Relaxed structures from a DFT study of these cases:
- C on O's site with added H near the interface of amorphous SiO2 on amorphous InGaZnO4 (model 2)
- C on O's site near the interface of amorphous SiO2 on amorphous InGaZnO4 (model 2)

They can include metastable forms and reference structures, such as a clean host or a free molecule. Learned potentials proposed many of the starting structures, and made any amorphous part.

A periodic cell (CGa20HIn20O149Si35Zn20, charge +2, net moment 1 μB), relaxed in r2SCAN:
246
Lattice="11 0 0 0 11 0 0 0 26.7144" pbc="T T T"
In 8.39 5.628 0.003
O 6.976 1.315 0.081
In 0.007 9.022 0.08
Zn 9.041 1.146 0.199
O 3.59 9.015 0.157
O 7.33 3.8 0.475
Zn 10.827 3.489 0.557
O 6.727 6.761 0.705
Zn 5.842 10.934 0.706
O 6.837 9.341 0.91
Ga 2.596 10.483 1.09
O 9.761 10.575 1.065
Zn 2.673 7.533 1.219
O 9.775 7.877 1.383
Zn 2.455 2.532 1.694
O 3.945 6.181 1.669
O 4.288 0.009 1.763
O 9.648 2.401 1.757
O 1.472 9.167 1.805
O 1.11 4.054 1.992
O 9.09 5.3 2.063
O 1.733 0.832 2.175
H 5.932 1.598 2.242
In 8.508 9.259 2.311
Zn 10.703 0.757 2.363
Zn 10.712 6.563 2.351
In 5.72 6.585 2.534
In 8.001 3.377 2.571
O 1.494 6.831 2.943
C 6.33 2.075 3.139
O 3.509 3.262 3.1
In 2.827 5.224 3.174
O 7.434 7.616 3.419
Ga 4.589 10.265 3.451
O 6.762 5.049 3.64
Ga 1.641 8.599 3.619
O 3.552 8.752 3.7
O 6.4 10.256 3.735
O 8.988 10.772 3.69
In 0.094 3.649 3.752
Ga 8.485 5.961 3.786
O 0.211 1.669 4.168
Zn 1.982 0.874 4.291
Zn 4.742 2.35 4.254
O 9.174 4.019 4.389
O 4.424 6.215 4.403
O 10.035 6.719 4.411
O 3.892 0.555 4.588
O 0.949 10.045 4.617
Ga 7.536 0.132 4.947
Zn 10.268 0.204 5.11
O 1.52 4.68 5.086
Zn 6.78 8.435 5.088
Ga 5.727 5.115 5.31
Ga 3.691 7.676 5.432
O 1.77 7.793 5.528
O 4.555 3.642 5.74
O 8.769 1.259 5.864
O 5.03 8.951 5.943
O 8.088 9.538 6.035
In 0.202 6.358 6.124
O 6.579 6.682 6.143
O 2.31 1.862 6.241
Ga 2.704 3.676 6.179
O 6.275 0.895 6.339
In 9.062 3.288 6.42
O 7.062 4.2 6.362
Ga 1.109 9.473 6.459
In 4.397 10.953 6.575
O 0.031 10.99 6.913
O 3.925 6.663 7.023
O 9.529 5.325 7.105
Zn 6.104 2.743 7.251
Ga 7.722 5.786 7.312
O 2.704 9.866 7.279
Ga 0.897 1.516 7.424
O 10.8 8.358 7.383
O 10.873 3.037 7.472
Zn 5.507 7.707 7.538
Ga 8.971 8.881 7.517
Zn 7.933 0.579 7.605
O 2.722 4.14 7.952
O 7.978 2.431 8.197
O 1.021 6.142 8.176
O 8.155 7.428 8.301
Ga 2.924 6.002 8.388
O 4.407 0.651 8.597
Zn 0.075 4.499 8.752
O 8.393 10.141 8.774
Zn 3.347 2.516 8.856
O 5.35 3.096 8.99
O 5.392 8.814 9.021
O 1.689 1.448 9.087
O 7.164 5.262 9.051
Ga 0.617 7.857 9.208
In 3.483 9.736 9.217
O 2.537 7.754 9.545
O 4.162 5.797 9.801
Ga 8.688 6.21 9.796
Ga 8.59 2.761 9.893
Ga 5.636 4.681 9.928
O 0.512 9.62 10
O 9.944 1.523 10.106
Zn 9.811 10.569 10.078
O 9.471 4.431 10.178
O 10.274 7.137 10.211
In 6.95 8.923 10.361
In 5.244 1.336 10.476
Ga 0.673 1.996 10.503
O 3.684 2.685 10.822
O 1.015 3.833 10.771
O 7.32 2.153 11.113
Ga 3.684 7.093 11.145
O 3.477 10.632 11.085
O 7.845 7.12 11.171
O 6.068 10.628 11.323
O 8.684 9.741 11.522
Ga 2.699 3.948 11.64
O 5.893 4.743 11.745
In 1.543 10.128 11.749
O 5.298 7.891 11.85
Zn 10.544 4.667 11.932
O 0.884 1.116 12.082
O 2.969 5.696 12.235
In 9.63 7.961 12.255
O 2.697 8.283 12.271
In 7.573 0.38 12.503
Zn 6.906 3.397 12.694
O 10.789 6.324 12.794
In 6.678 6.406 12.786
In 4.359 9.646 12.806
Zn 1.464 7.057 13.193
O 0.293 9.07 13.286
O 2.568 3.406 13.389
O 6.136 1.853 13.48
O 8.085 4.745 13.5
O 10.339 3.482 13.592
O 9.014 0.748 13.813
O 8.16 7.574 13.821
O 2.429 10.495 13.794
In 0.928 2.095 13.894
O 5.639 10.488 14.172
In 3.446 5.047 14.276
O 5.259 6.206 14.39
Si 1.126 9.854 14.485
Si 9.167 4.11 14.567
Si 5.595 1.002 14.767
O 0.165 0.076 14.99
Si 9.518 0 15.126
O 2.158 6.498 15.06
O 4.126 1.508 15.229
O 8.936 9.518 15.284
O 8.286 3.029 15.392
Si 8.163 8.114 15.351
O 4.017 8.23 15.577
O 1.631 2.493 15.72
O 9.841 5.033 15.732
Si 5.286 7.223 15.695
O 1.424 8.902 15.741
O 6.595 8.126 15.782
O 6.591 1.171 16.042
Si 2.516 7.758 16.045
Si 3.149 2.394 16.15
O 3.869 3.963 16.15
O 9.182 0.8 16.474
Si 7.984 1.876 16.483
O 8.899 7.268 16.491
O 5.067 6.21 16.935
Si 9.393 5.85 17.071
Si 4.642 4.731 17.426
O 2.554 7.5 17.618
O 3.153 1.913 17.672
O 5.914 3.876 17.835
O 8.198 5.1 17.861
O 7.999 2.45 17.982
O 10.549 6.142 18.159
O 0.742 0.756 18.429
Si 7.398 3.851 18.493
O 3.63 4.814 18.65
Si 2.018 1.738 18.808
Si 2.571 7.9 19.192
O 1.408 3.162 19.263
O 9.869 9.745 19.28
O 2.981 9.438 19.445
Si 10.853 0.024 19.589
Si 10.854 6.519 19.716
O 1.122 7.511 19.763
O 2.896 1.052 19.988
O 3.643 7.027 20.005
O 7.377 3.872 20.097
Si 3.797 5.437 20.15
O 9.921 1.098 20.389
O 9.687 7.388 20.448
O 0.134 5.121 20.507
Si 2.559 10.57 20.536
Si 9.298 8.952 20.624
Si 1.27 3.969 20.659
O 5.266 5.238 20.716
O 0.962 10.483 20.654
O 2.665 4.716 21.038
O 7.708 9.013 20.991
Si 6.508 4.446 21.339
Si 9.413 0.545 21.835
O 1.001 2.839 21.788
O 9.832 9.929 21.87
O 7.793 0.496 21.972
O 3.194 10.414 21.988
O 5.891 3.241 22.222
O 7.388 5.468 22.198
O 5.663 9.839 22.334
Si 7.255 9.964 22.254
O 10.08 1.467 22.981
Si 4.409 10.578 23.011
Si 0.501 2.226 23.182
O 4.853 1.09 23.341
O 9.651 4.913 23.383
O 8.908 7.341 23.381
Si 8.302 5.828 23.472
Si 5.318 2.607 23.567
O 7.832 9.635 23.749
O 1.442 1.183 24.026
O 0.529 3.44 24.244
O 3.982 3.357 24.17
O 0.967 5.982 24.27
Si 8.905 8.603 24.392
O 3.943 9.904 24.404
Si 10.818 4.855 24.47
O 6.477 2.749 24.708
O 3.241 7.325 24.812
O 7.55 5.559 24.852
O 10.308 9.187 24.878
Si 2.075 6.35 25.388
Si 4.046 8.622 25.367
O 5.627 8.265 25.455
Si 1.256 1.232 25.643
Si 3.5 3.506 25.698
O 8.225 8.048 25.802
O 2.777 4.934 25.919
O 10.273 4.878 26.029
O 10.832 1.783 26.196
O 2.424 2.336 26.262
Si 6.395 2.804 26.32
O 1.57 10.777 26.274
Si 6.792 8.119 26.533
O 1.315 7.128 26.592
O 4.801 3.137 26.657

A periodic cell (CGa20HIn20O149Si35Zn20, charge +2, net moment 1 μB), relaxed in r2SCAN:
246
Lattice="11 0 0 0 11 0 0 0 26.7144" pbc="T T T"
In 10.99 8.98 0.025
O 6.938 1.287 0.054
In 8.351 5.555 0.068
O 3.518 9.004 0.125
Zn 8.987 1.086 0.197
Zn 10.721 3.454 0.581
O 7.218 3.764 0.572
O 6.738 6.753 0.735
Zn 5.824 10.908 0.667
O 6.774 9.305 1.019
Ga 2.542 10.472 1.037
O 9.759 10.529 1.073
Zn 2.652 7.518 1.2
O 9.775 7.776 1.302
O 9.526 2.335 1.748
Zn 2.397 2.564 1.655
O 3.926 6.172 1.661
O 4.248 10.988 1.694
O 1.423 9.165 1.777
O 1.023 4.055 1.978
O 1.744 0.838 2.135
O 9.089 5.218 2.072
Zn 10.742 0.761 2.272
H 5.54 1.676 2.258
Zn 10.714 6.479 2.305
In 8.585 9.158 2.277
In 5.696 6.558 2.542
In 7.846 3.188 2.663
O 1.483 6.834 2.91
O 3.49 3.3 3.021
C 6.245 1.614 3.096
In 2.801 5.235 3.182
O 7.4 7.601 3.434
Ga 4.469 10.357 3.406
O 6.317 0.297 3.533
O 6.727 4.983 3.635
Ga 1.627 8.601 3.585
O 3.568 8.775 3.619
In 0.03 3.654 3.747
Ga 8.479 5.846 3.77
O 8.864 10.556 3.78
O 0.157 1.653 4.077
Zn 4.636 2.424 4.246
Zn 1.932 0.903 4.308
O 9.094 3.947 4.383
O 4.426 6.235 4.398
O 10.019 6.652 4.372
O 3.856 0.596 4.602
O 0.991 10.056 4.582
Ga 7.593 0.13 5.076
Zn 10.28 0.186 5.056
O 1.473 4.689 5.067
Zn 6.908 8.287 5.17
Ga 5.703 5.099 5.327
Ga 3.715 7.729 5.39
O 1.781 7.799 5.474
O 4.49 3.68 5.712
O 5.119 9.022 5.742
O 8.814 1.276 5.887
In 0.189 6.374 6.118
O 8.023 9.519 6.117
O 2.245 1.896 6.199
Ga 2.643 3.701 6.19
O 6.541 6.646 6.197
O 6.308 0.887 6.37
O 7.032 4.179 6.377
Ga 1.135 9.486 6.429
In 9.076 3.294 6.454
In 4.443 10.958 6.584
O 0.057 10.977 6.896
O 9.51 5.341 7.047
O 3.915 6.776 7.01
O 2.771 9.814 7.219
Zn 6.162 2.714 7.334
Ga 7.716 5.758 7.341
Ga 0.876 1.514 7.433
O 10.815 8.36 7.353
O 10.906 3.074 7.484
Zn 5.512 7.746 7.544
Ga 8.999 8.877 7.563
Zn 8.06 0.623 7.677
O 2.721 4.197 7.948
O 8.043 2.463 8.227
O 1.023 6.171 8.176
O 8.156 7.42 8.298
Ga 2.937 6.063 8.376
O 4.382 0.679 8.577
Zn 0.181 4.486 8.812
O 8.444 10.146 8.802
Zn 3.33 2.562 8.865
O 5.359 3.108 9.019
O 5.418 8.908 8.969
O 1.683 1.446 9.082
O 7.19 5.255 9.078
Ga 0.627 7.88 9.21
In 3.47 9.779 9.208
O 2.546 7.783 9.54
O 4.208 5.863 9.764
Ga 8.702 6.231 9.81
Ga 8.617 2.803 9.931
Ga 5.638 4.689 9.934
O 0.538 9.649 9.993
O 9.956 1.542 10.136
Zn 9.832 10.586 10.131
O 9.5 4.469 10.195
O 10.269 7.194 10.209
In 6.933 8.951 10.381
In 5.227 1.384 10.467
Ga 0.697 1.996 10.515
O 3.641 2.676 10.845
O 1.02 3.848 10.762
O 7.338 2.196 11.136
Ga 3.691 7.114 11.141
O 3.474 10.646 11.084
O 7.845 7.144 11.176
O 6.067 10.678 11.311
O 8.676 9.763 11.545
Ga 2.701 3.953 11.661
O 5.875 4.773 11.756
O 5.307 7.934 11.825
In 1.549 10.143 11.762
Zn 10.555 4.692 11.95
O 0.891 1.133 12.103
O 2.984 5.713 12.218
In 9.627 7.979 12.272
O 2.707 8.297 12.277
In 7.57 0.422 12.503
Zn 6.893 3.428 12.704
O 10.784 6.347 12.811
In 6.673 6.434 12.79
In 4.357 9.677 12.805
Zn 1.46 7.083 13.192
O 0.293 9.094 13.292
O 2.518 3.462 13.417
O 6.132 1.881 13.491
O 8.065 4.777 13.52
O 10.315 3.5 13.598
O 9.003 0.771 13.828
O 8.144 7.605 13.83
O 2.431 10.506 13.807
In 0.906 2.123 13.913
O 5.636 10.513 14.172
In 3.437 5.086 14.281
O 5.242 6.256 14.388
Si 1.121 9.877 14.497
Si 9.15 4.134 14.577
Si 5.59 1.025 14.773
O 0.156 0.098 14.997
Si 9.509 0.023 15.139
O 2.152 6.531 15.07
O 4.119 1.53 15.228
O 8.932 9.54 15.302
O 8.272 3.056 15.409
Si 8.15 8.14 15.363
O 4.005 8.267 15.603
O 1.619 2.496 15.742
O 9.832 5.054 15.739
Si 5.274 7.258 15.705
O 6.583 8.16 15.797
O 1.409 8.929 15.759
O 6.58 1.19 16.053
Si 2.504 7.788 16.062
Si 3.142 2.415 16.152
O 3.865 3.985 16.15
O 9.174 0.826 16.486
Si 7.971 1.899 16.495
O 8.88 7.286 16.5
O 5.056 6.231 16.935
Si 9.384 5.872 17.076
Si 4.63 4.755 17.429
O 2.539 7.525 17.635
O 3.159 1.938 17.678
O 5.903 3.909 17.857
O 8.198 5.12 17.879
O 7.98 2.472 17.998
O 10.548 6.17 18.154
O 0.741 0.763 18.411
Si 7.389 3.876 18.51
O 3.609 4.837 18.647
Si 2.008 1.755 18.796
Si 2.559 7.915 19.21
O 1.383 3.174 19.25
O 9.863 9.751 19.253
O 2.968 9.452 19.474
Si 10.839 0.037 19.563
Si 10.84 6.534 19.716
O 1.112 7.519 19.785
O 2.877 1.073 19.986
O 3.632 7.037 20.019
O 7.371 3.906 20.118
Si 3.772 5.445 20.152
O 9.891 1.113 20.345
O 9.668 7.401 20.441
O 0.101 5.129 20.5
Si 2.534 10.598 20.544
Si 1.238 3.978 20.647
Si 9.275 8.966 20.594
O 0.936 10.511 20.649
O 5.23 5.222 20.734
O 7.68 9.02 20.946
O 2.63 4.726 21.031
Si 6.479 4.445 21.359
Si 9.364 0.565 21.785
O 0.962 2.849 21.775
O 9.79 9.953 21.838
O 7.743 0.51 21.902
O 3.156 10.466 22.005
O 5.879 3.215 22.222
Si 7.217 9.978 22.199
O 7.314 5.469 22.261
O 5.624 9.842 22.274
O 10.011 1.49 22.939
Si 4.396 10.576 23.003
Si 0.439 2.228 23.155
O 4.878 1.067 23.39
O 9.589 4.933 23.41
O 8.827 7.362 23.406
Si 8.242 5.846 23.52
Si 5.309 2.599 23.577
O 7.785 9.677 23.704
O 1.364 1.171 23.997
O 3.952 3.335 24.152
O 0.458 3.424 24.237
O 0.929 5.957 24.267
Si 8.842 8.65 24.385
O 3.939 9.869 24.381
Si 10.766 4.845 24.482
O 6.454 2.792 24.729
O 3.223 7.295 24.79
O 10.264 9.215 24.842
O 7.516 5.593 24.919
Si 2.053 6.324 25.369
Si 4.013 8.597 25.354
O 5.59 8.252 25.511
Si 1.187 1.221 25.614
Si 3.451 3.473 25.674
O 8.173 8.172 25.821
O 2.751 4.912 25.904
O 10.232 4.854 26.043
O 10.771 1.757 26.204
O 2.355 2.323 26.224
O 1.514 10.761 26.23
Si 6.337 2.785 26.341
O 4.732 3.075 26.649
O 1.297 7.11 26.57
Si 6.765 8.121 26.579

A periodic cell (CGa20HIn20O149Si35Zn20, charge +4, net moment 1 μB), relaxed in r2SCAN:
246
Lattice="11 0 0 0 11 0 0 0 26.7144" pbc="T T T"
In 8.524 5.923 0.097
In 0.072 9.019 0.058
Zn 9.128 1.222 0.228
O 7.056 1.514 0.193
O 3.564 9.023 0.16
O 7.405 4.015 0.388
Zn 10.821 3.571 0.557
O 6.721 6.904 0.746
Zn 5.911 0.16 0.817
O 6.834 9.488 0.846
O 9.775 10.572 1.026
Ga 2.615 10.493 1.099
Zn 2.684 7.52 1.207
O 9.729 7.78 1.227
Zn 2.276 2.509 1.593
O 3.947 6.171 1.71
O 4.308 0.052 1.774
O 9.729 2.458 1.818
H 4.391 3.608 1.85
O 1.459 9.19 1.805
O 1.133 4.062 2.045
O 9.103 5.347 2.127
O 1.696 0.829 2.209
In 8.466 9.171 2.236
In 7.982 3.477 2.427
Zn 10.673 6.625 2.434
Zn 10.655 0.65 2.48
O 3.768 3.372 2.565
In 5.713 6.663 2.589
O 1.477 6.867 2.925
In 2.783 5.265 3.225
C 6.594 2.18 3.396
Ga 4.626 10.267 3.449
O 7.457 7.662 3.451
O 9.206 10.673 3.466
Ga 1.664 8.601 3.628
In 10.992 3.524 3.703
O 6.747 5.103 3.667
O 3.571 8.776 3.697
O 6.45 10.269 3.795
Ga 8.472 5.957 3.888
Zn 4.738 2.355 4.013
O 0.131 1.562 4.242
Zn 1.9 0.774 4.344
O 9.144 4.059 4.42
O 4.42 6.271 4.407
O 3.874 0.617 4.487
O 10.037 6.759 4.453
O 0.942 9.984 4.65
Ga 7.152 0.788 4.675
O 1.546 4.565 4.969
Zn 6.929 8.662 5.132
Zn 10.013 10.912 5.209
Ga 5.698 5.143 5.32
O 4.427 3.676 5.401
O 1.805 7.743 5.547
Ga 3.731 7.718 5.459
O 8.641 1.257 5.685
O 5.06 9.023 5.948
Ga 2.698 3.59 6.12
In 0.211 6.325 6.146
O 6.67 6.736 6.137
O 8.433 9.527 6.05
O 2.339 1.756 6.255
O 6.165 0.955 6.351
In 9.048 3.236 6.399
O 6.963 4.194 6.409
In 4.274 0.053 6.536
Ga 1.114 9.423 6.482
O 10.977 10.923 6.928
O 3.998 6.65 7.021
O 9.529 5.264 7.104
Ga 7.729 5.769 7.332
O 2.701 9.855 7.279
Zn 7.91 0.395 7.405
Ga 0.866 1.447 7.402
Zn 6.184 2.688 7.374
O 10.906 3.005 7.392
Zn 5.569 7.738 7.49
O 10.899 8.285 7.483
Ga 9.08 8.81 7.597
O 2.819 4.087 7.866
O 8.038 2.292 8.136
O 1.06 6.058 8.196
Ga 2.969 5.941 8.345
O 8.295 7.348 8.387
O 4.407 0.639 8.597
Zn 0.06 4.433 8.723
Zn 3.344 2.477 8.844
O 8.37 10.087 8.782
O 5.355 3.063 9.044
O 5.423 8.751 9.032
O 1.68 1.41 9.057
O 7.153 5.245 9.069
In 3.546 9.713 9.199
Ga 0.687 7.799 9.262
O 2.579 7.75 9.53
Ga 8.569 2.672 9.848
O 4.121 5.728 9.817
Ga 5.63 4.662 9.946
Ga 8.688 6.133 9.859
O 9.968 1.503 10.095
O 0.446 9.538 10.079
Zn 9.791 10.575 10.065
O 9.448 4.361 10.159
O 10.372 7.015 10.341
In 6.973 8.925 10.358
In 5.203 1.31 10.51
Ga 0.7 1.966 10.49
O 1.008 3.81 10.741
O 3.631 2.663 10.816
O 7.308 2.127 11.098
Ga 3.708 7.078 11.128
O 3.49 10.633 11.066
O 7.894 7.125 11.202
O 6.056 10.602 11.337
O 8.67 9.773 11.54
Ga 2.688 3.968 11.623
In 1.566 10.123 11.739
O 5.889 4.743 11.757
O 5.321 7.867 11.845
Zn 10.488 4.499 11.903
O 0.881 1.097 12.076
O 2.944 5.714 12.239
O 2.729 8.296 12.234
In 9.592 8.05 12.303
In 7.534 0.387 12.533
O 10.854 6.312 12.512
Zn 6.92 3.388 12.675
In 6.687 6.394 12.798
In 4.387 9.64 12.794
Zn 1.515 7.087 13.171
O 0.318 8.961 13.317
O 2.563 3.411 13.37
O 8.13 4.729 13.447
O 6.104 1.876 13.471
O 10.384 3.512 13.616
O 9.006 0.807 13.796
O 2.408 10.475 13.775
In 0.958 2.069 13.889
O 8.223 7.504 13.853
O 5.649 10.51 14.164
In 3.439 5.04 14.285
O 5.256 6.19 14.384
Si 1.118 9.835 14.494
Si 9.177 4.126 14.571
Si 5.585 1.025 14.771
O 0.143 0.063 14.941
O 2.125 6.521 15.026
Si 9.496 0.031 15.101
O 4.111 1.508 15.234
O 8.892 9.55 15.198
O 8.309 3.058 15.408
Si 8.166 8.128 15.359
O 4.008 8.218 15.552
O 1.63 2.511 15.712
O 9.826 5.123 15.686
Si 5.281 7.216 15.685
O 6.589 8.124 15.737
O 1.425 8.922 15.77
O 6.59 1.21 16.033
Si 2.509 7.764 16.048
Si 3.146 2.406 16.16
O 3.867 3.973 16.153
O 9.175 0.807 16.462
Si 7.987 1.898 16.492
O 8.913 7.344 16.531
O 5.069 6.216 16.931
Si 9.389 5.898 17.065
Si 4.64 4.742 17.435
O 2.563 7.501 17.616
O 3.137 1.934 17.681
O 5.911 3.886 17.849
O 8.185 5.125 17.81
O 8.007 2.476 17.989
O 10.543 6.154 18.159
O 0.725 0.784 18.424
Si 7.405 3.884 18.483
O 3.624 4.832 18.653
Si 1.996 1.767 18.813
Si 2.566 7.923 19.192
O 1.386 3.193 19.262
O 9.844 9.779 19.278
O 2.974 9.461 19.451
Si 10.839 0.051 19.584
Si 10.845 6.549 19.715
O 1.109 7.544 19.749
O 2.87 1.081 19.994
O 3.631 7.047 20.011
O 7.41 3.952 20.09
Si 3.785 5.458 20.152
O 9.916 1.13 20.391
O 9.672 7.417 20.445
O 0.12 5.158 20.519
Si 2.542 10.596 20.536
Si 9.278 8.982 20.616
O 0.944 10.5 20.648
Si 1.254 4.002 20.657
O 5.253 5.255 20.724
O 2.653 4.738 21.041
O 7.688 9.042 20.989
Si 6.515 4.489 21.325
Si 9.397 0.578 21.829
O 0.976 2.879 21.793
O 9.81 9.957 21.873
O 7.775 0.536 21.953
O 3.17 10.469 21.998
O 5.948 3.267 22.217
O 7.36 5.53 22.216
Si 7.223 10.012 22.229
O 5.634 9.879 22.328
O 10.064 1.486 22.99
Si 4.391 10.632 23.011
Si 0.479 2.256 23.177
O 4.874 1.135 23.355
O 9.617 4.946 23.403
Si 8.322 5.917 23.428
O 8.932 7.417 23.368
Si 5.359 2.644 23.557
O 7.794 9.694 23.737
O 1.441 1.225 24.017
O 4.037 3.418 24.163
O 0.949 6.018 24.245
O 0.49 3.467 24.252
Si 8.88 8.691 24.375
O 3.916 9.98 24.416
Si 10.808 4.891 24.475
O 6.52 2.811 24.708
O 3.213 7.391 24.766
O 7.604 5.719 24.881
O 10.264 9.276 24.91
Si 2.071 6.397 25.344
O 5.585 8.301 25.426
Si 4.01 8.681 25.35
Si 1.291 1.274 25.63
Si 3.538 3.579 25.678
O 8.166 8.093 25.763
O 2.78 4.989 25.89
O 10.271 4.952 26.037
O 10.891 1.847 26.229
O 2.485 2.376 26.234
Si 6.466 2.963 26.311
O 1.599 10.825 26.281
Si 6.733 8.228 26.516
O 1.321 7.164 26.565
O 4.86 3.291 26.663

A periodic cell (CGa20HIn20O149Si35Zn20, charge +4, net moment 1 μB), relaxed in r2SCAN:
246
Lattice="11 0 0 0 11 0 0 0 26.7144" pbc="T T T"
In 8.513 5.912 0.1
In 0.024 9.042 0.053
Zn 9.095 1.173 0.216
O 7.048 1.51 0.17
O 3.553 8.998 0.163
O 7.332 4.016 0.494
Zn 10.821 3.55 0.569
O 6.717 6.902 0.733
Zn 5.925 0.162 0.84
O 6.841 9.487 0.847
O 9.768 10.561 1.043
Ga 2.606 10.469 1.083
Zn 2.661 7.505 1.201
O 9.702 7.798 1.251
Zn 2.353 2.478 1.612
O 3.94 6.147 1.684
O 4.301 0.032 1.752
O 9.659 2.455 1.815
O 1.44 9.174 1.801
H 4.457 3.555 1.87
O 1.175 4.015 2.03
O 9.14 5.345 2.122
O 1.737 0.809 2.205
In 8.477 9.232 2.255
Zn 10.661 0.697 2.414
Zn 10.689 6.651 2.406
In 7.991 3.505 2.503
O 3.873 3.32 2.619
In 5.715 6.63 2.552
O 1.482 6.849 2.93
In 2.802 5.24 3.193
C 6.647 1.844 3.288
O 7.459 7.607 3.44
Ga 4.595 10.231 3.411
O 6.755 5.029 3.61
Ga 1.645 8.601 3.618
O 8.986 10.727 3.631
In 0.03 3.586 3.72
O 3.546 8.744 3.687
O 6.388 10.117 3.758
Ga 8.49 5.979 3.857
Zn 4.819 2.295 4.103
O 0.189 1.623 4.194
Zn 1.95 0.801 4.3
O 9.149 4.065 4.406
O 4.441 6.238 4.387
O 3.916 0.599 4.479
O 10.043 6.774 4.454
O 0.964 10.018 4.633
Ga 7.481 0.33 4.714
O 1.612 4.555 4.932
Zn 10.207 0.143 5.134
Zn 6.839 8.531 5.121
Ga 5.721 5.121 5.305
Ga 3.701 7.683 5.438
O 4.499 3.631 5.458
O 1.779 7.762 5.547
O 8.718 1.3 5.76
O 5.014 8.971 5.956
Ga 2.726 3.593 6.115
O 6.639 6.709 6.128
O 8.15 9.601 6.109
O 6.216 0.94 6.228
O 2.351 1.769 6.231
In 0.168 6.398 6.179
In 9.053 3.266 6.42
O 6.997 4.201 6.394
In 4.348 0.004 6.52
Ga 1.111 9.46 6.476
O 0 10.952 6.933
O 3.972 6.619 6.998
O 9.523 5.288 7.099
Zn 6.17 2.669 7.292
Ga 7.722 5.781 7.332
O 2.705 9.883 7.271
Zn 7.917 0.452 7.443
Ga 0.897 1.473 7.405
O 10.917 3.026 7.405
O 10.839 8.329 7.445
Zn 5.521 7.714 7.507
Ga 9.008 8.871 7.56
O 2.781 4.105 7.861
O 8.007 2.329 8.155
O 1.035 6.098 8.196
Ga 2.943 5.959 8.344
O 8.277 7.378 8.358
O 4.449 0.644 8.565
Zn 0.089 4.442 8.74
Zn 3.36 2.501 8.829
O 8.368 10.122 8.806
O 5.359 3.086 8.979
O 5.407 8.755 9.032
O 1.706 1.428 9.061
O 7.148 5.274 9.065
In 3.536 9.74 9.19
Ga 0.666 7.838 9.251
O 2.564 7.769 9.511
O 4.117 5.748 9.801
Ga 8.682 6.167 9.848
Ga 8.565 2.702 9.858
Ga 5.62 4.667 9.921
O 9.968 1.533 10.088
O 0.448 9.573 10.06
Zn 9.788 10.601 10.08
O 9.446 4.391 10.159
O 10.357 7.054 10.333
In 6.969 8.949 10.348
In 5.227 1.337 10.476
Ga 0.704 1.983 10.48
O 1.014 3.83 10.727
O 3.672 2.708 10.797
O 7.3 2.145 11.099
Ga 3.708 7.096 11.116
O 3.483 10.661 11.051
O 7.887 7.151 11.194
O 6.049 10.623 11.325
O 8.663 9.794 11.549
Ga 2.698 3.984 11.613
O 5.89 4.761 11.733
In 1.563 10.143 11.731
O 5.315 7.886 11.84
Zn 10.487 4.518 11.898
O 0.88 1.118 12.068
O 2.946 5.732 12.23
O 2.725 8.317 12.215
In 9.583 8.069 12.305
In 7.515 0.398 12.545
O 10.854 6.332 12.501
Zn 6.904 3.408 12.671
In 6.679 6.41 12.787
In 4.384 9.664 12.777
Zn 1.517 7.106 13.162
O 0.319 8.977 13.309
O 2.556 3.429 13.358
O 8.117 4.743 13.447
O 6.098 1.899 13.476
O 10.374 3.53 13.608
O 8.999 0.817 13.795
O 2.408 10.49 13.766
In 0.95 2.089 13.881
O 8.218 7.512 13.851
O 5.652 10.53 14.149
In 3.43 5.055 14.282
O 5.25 6.203 14.377
Si 1.118 9.851 14.486
Si 9.166 4.139 14.568
Si 5.579 1.041 14.771
O 0.14 0.077 14.933
O 2.121 6.539 15.021
Si 9.493 0.039 15.097
O 4.102 1.515 15.233
O 8.894 9.556 15.195
O 8.305 3.065 15.404
Si 8.162 8.136 15.358
O 4.005 8.231 15.551
O 1.623 2.526 15.704
O 9.815 5.132 15.685
Si 5.276 7.227 15.68
O 6.584 8.136 15.732
O 1.424 8.94 15.764
O 6.584 1.219 16.033
Si 2.506 7.78 16.047
O 3.862 3.983 16.147
Si 3.137 2.417 16.156
O 9.169 0.814 16.46
Si 7.982 1.906 16.49
O 8.903 7.35 16.532
O 5.062 6.224 16.925
Si 9.383 5.904 17.067
Si 4.636 4.75 17.431
O 2.558 7.521 17.617
O 3.127 1.946 17.676
O 5.908 3.896 17.843
O 8.184 5.131 17.821
O 8.002 2.483 17.987
O 10.544 6.16 18.154
O 0.722 0.785 18.424
Si 7.398 3.888 18.488
O 3.619 4.835 18.649
Si 1.99 1.772 18.812
Si 2.565 7.927 19.197
O 1.374 3.192 19.267
O 9.848 9.781 19.274
O 2.973 9.463 19.471
Si 10.837 0.054 19.586
Si 10.841 6.55 19.713
O 1.11 7.539 19.755
O 2.872 1.088 19.987
O 3.634 7.046 20.005
O 7.394 3.944 20.094
Si 3.777 5.456 20.151
O 9.909 1.131 20.39
O 9.666 7.419 20.436
O 0.106 5.157 20.517
Si 2.544 10.609 20.546
Si 9.273 8.983 20.608
Si 1.241 4.003 20.662
O 5.238 5.237 20.733
O 0.944 10.514 20.656
O 2.638 4.743 21.037
O 7.682 9.046 20.98
Si 6.498 4.468 21.336
Si 9.39 0.576 21.828
O 0.968 2.885 21.804
O 9.807 9.955 21.865
O 7.769 0.533 21.954
O 3.175 10.508 22.008
O 5.931 3.24 22.222
O 7.336 5.499 22.241
Si 7.218 10.007 22.228
O 5.629 9.88 22.332
O 10.055 1.483 22.991
Si 4.393 10.632 23.03
Si 0.47 2.252 23.184
O 4.898 1.12 23.419
O 9.603 4.924 23.414
O 8.903 7.388 23.363
Si 8.299 5.887 23.454
Si 5.359 2.644 23.582
O 7.799 9.681 23.728
O 1.425 1.218 24.027
O 4.024 3.41 24.172
O 0.478 3.451 24.271
O 0.931 6.003 24.252
Si 8.882 8.668 24.361
O 3.898 9.955 24.415
Si 10.791 4.876 24.486
O 6.514 2.862 24.733
O 3.206 7.366 24.779
O 7.598 5.679 24.908
O 10.277 9.237 24.874
Si 2.049 6.386 25.353
O 5.584 8.301 25.429
Si 4.004 8.66 25.353
Si 1.278 1.264 25.64
Si 3.516 3.568 25.683
O 8.172 8.092 25.761
O 2.754 4.974 25.9
O 10.259 4.93 26.053
O 2.474 2.36 26.243
O 10.882 1.83 26.262
Si 6.445 2.969 26.34
O 1.584 10.809 26.276
Si 6.741 8.234 26.512
O 1.293 7.153 26.57
O 4.831 3.274 26.68
